Computed values

Formula; Case; Theory; Remark; Result
amorphous phase of In-Ga-Zn-O with 4:2:3 cation stoichiometry; 96 O atoms, sample 3, generated by quenching, no defect introduced; r2SCAN; "not checked against measurements; a learned potential made the glass"; "SD over atoms of the O 1s chemical shift (initial state) 0.37 eV; minimum minus mean O 1s binding energy in the initial-state approximation -0.76 eV; max. initial-state O 1s BE shift (vs. the mean of these O atoms) 1.06 eV"
amorphous SiO2 with an orthorhombic HfO2(100) overlayer; mean line of the regular O atoms inside the amorphous SiO2 in a stack; PBEsol on HSE06 geometries; one small model of the interface; atom-to-atom standard deviation σ of the O 1s chemical shift (initial state) 0.16 eV
SiO2 on relaxed Si0.75Ge0.25(001); mean line of the regular O atoms inside the amorphous SiO2 in a stack; PBEsol on HSE06 geometries; "one small model of the interface; the alloy is an ordered stand-in"; atom-to-atom standard deviation σ of the O 1s chemical shift (initial state) 0.12 eV
amorphous phase of In-Ga-Zn-O with 2:2:1 cation stoichiometry; 98 O atoms, sample 4, generated by quenching, no defect introduced; r2SCAN; "not checked against measurements; a learned potential made the glass"; "SD over atoms of the O 1s chemical shift (initial state) 0.34 eV; minimum minus mean O 1s binding energy in the initial-state approximation -0.80 eV; max. initial-state O 1s BE shift (vs. the mean of these O atoms) 0.83 eV"
amorphous InGaZnO4; 96 O atoms, defect-free, quenched sample 2; r2SCAN; "not checked against measurements; a learned potential made the glass"; "SD over atoms of the O 1s chemical shift (initial state) 0.34 eV; minimum minus mean O 1s binding energy in the initial-state approximation -0.81 eV; max. initial-state O 1s BE shift (vs. the mean of these O atoms) 0.64 eV"
Si(001)/SiO2/HfO2 structure with lanthanum incorporated in the gate dielectric; mean line of the regular O atoms inside the amorphous HfO2 in a stack; PBEsol on HSE06 geometries; one small model of the interface; atom-to-atom standard deviation σ of the O 1s chemical shift (initial state) 0.27 eV
amorphous indium-zinc oxide (1:1 In:Zn); 90 O atoms, sample 3, generated by quenching, no defect introduced; r2SCAN; "not checked against measurements; a learned potential made the glass"; "SD over atoms of the O 1s chemical shift (initial state) 0.30 eV; minimum minus mean O 1s binding energy in the initial-state approximation -0.78 eV; max. initial-state O 1s BE shift (vs. the mean of these O atoms) 0.83 eV"
SiO2/Si(001) under 1.5% biaxial compressive strain; mean line of the regular O atoms inside the amorphous SiO2 in a stack; PBEsol on HSE06 geometries; one small model of the interface; atom-to-atom standard deviation σ of the O 1s chemical shift (initial state) 0.15 eV
amorphous indium-gallium oxide (1:5 In:Ga); 108 O atoms, sample 2, generated by quenching, no defect introduced; r2SCAN; "not checked against measurements; a learned potential made the glass"; "SD over atoms of the O 1s chemical shift (initial state) 0.34 eV; minimum minus mean O 1s binding energy in the initial-state approximation -0.85 eV; max. initial-state O 1s BE shift (vs. the mean of these O atoms) 1.13 eV"
amorphous HfO2 on an amorphous InGa3Zn2O8 substrate; mean line of the regular O atoms inside the amorphous InGa3Zn2O8 in a stack; PBEsol on HSE06 geometries; one small model of the interface; atom-to-atom standard deviation σ of the O 1s chemical shift (initial state) 0.37 eV
metal-insulator-metal stack (monoclinic HfO2(001), Ti3AlC(001) electrodes); mean line of the regular O atoms 3 to 5.5 Å from the metal in the monoclinic HfO2(001) in a stack; PBEsol on r²SCAN geometries; one small model of the interface; atom-to-atom standard deviation σ of the O 1s chemical shift (initial state) 0.21 eV
amorphous In-Ga-Zn oxide (In:Ga:Zn = 2:1:2); 91 O atoms, defect-free, quenched sample 2; r2SCAN; "not checked against measurements; a learned potential made the glass"; "SD over atoms of the O 1s chemical shift (initial state) 0.34 eV; minimum minus mean O 1s binding energy in the initial-state approximation -0.89 eV; max. initial-state O 1s BE shift (vs. the mean of these O atoms) 0.90 eV"
4H-SiC(11-20) surface covered with nitrided SiO2; mean line of the regular O atoms inside the amorphous SiO2 in a stack; PBEsol on HSE06 geometries; one small model of the interface; atom-to-atom standard deviation σ of the O 1s chemical shift (initial state) 0.12 eV
amorphous gallium-zinc oxide (2:1 Ga:Zn); 96 O atoms, sample 2, generated by quenching, no defect introduced; r2SCAN; "not checked against measurements; a learned potential made the glass"; "SD over atoms of the O 1s chemical shift (initial state) 0.43 eV; minimum minus mean O 1s binding energy in the initial-state approximation -1.23 eV; max. initial-state O 1s BE shift (vs. the mean of these O atoms) 0.93 eV"
amorphous phase of In-Ga-Zn-O with 2:1:1 cation stoichiometry; 99 O atoms, sample 1, generated by quenching, no defect introduced; r2SCAN; "not checked against measurements; a learned potential made the glass"; "SD over atoms of the O 1s chemical shift (initial state) 0.31 eV; minimum minus mean O 1s binding energy in the initial-state approximation -0.61 eV; max. initial-state O 1s BE shift (vs. the mean of these O atoms) 1.03 eV"
amorphous gallium-zinc oxide (1:1 Ga:Zn); 90 O atoms, sample 2, generated by quenching, no defect introduced; r2SCAN; "not checked against measurements; a learned potential made the glass"; "SD over atoms of the O 1s chemical shift (initial state) 0.38 eV; minimum minus mean O 1s binding energy in the initial-state approximation -0.78 eV; max. initial-state O 1s BE shift (vs. the mean of these O atoms) 0.87 eV"